Simulation summary

[r2SCAN meta-GGA] Cd2Mg3S2Te3 (space group R3m), +2% biaxial strain in the (0001) plane, other dimensions held: E(ε) − E(0) = 7.280 meV/atom, average in-plane stress (tensile positive) = 1.863 GPa
[Tersoff (force field)] cubic gallium(III) nitride, +1.5% [111] uniaxial strain: E(ε) − E(0) = 2.534 meV/atom, uniaxial tensile stress (negative in compression) = 4.776 GPa